HSE06@PBE run on La₃YAl₄O₁₂ (Im3̄m), at 12 GPa finished: calculated band gap = 5.15 eV
GGA-PBEsol run on B2 CaCd (Pm-3m) finished: volume = 26.9 Å³ per atom